Simulation summary

bare Ru(0001), surface Ru atom (bonded to H and 9 Ru, and to As of the adsorbate; 0.1 Å above the adsorbate-free surface's top heavy atom; one of 3 alike) beside reacted AsH3 (split into As (on Ru) and 3 × H (on Ru)), coverage 0.99 per nm² / PBEsol ΔSCF on r2SCAN+rVV10 geometries (remark: its lab check passed, but had no case like this; other products may be lower) / Ru 3d5/2 core-level binding energy (CLBE, Fermi-level reference, aligned to one measured peak) 279.71 eV / Ru 3d5/2 chemical shift referenced to the substrate's own Ru 3d5/2 line -0.28 eV